Calculated properties

A (11-20) film of YHfP2 (about 8 Å thick (on the ordered crystal's own axes), with Er for the outermost Y) was studied in PBEsol, where its magnetization M equals 0.30 μ_B/atom.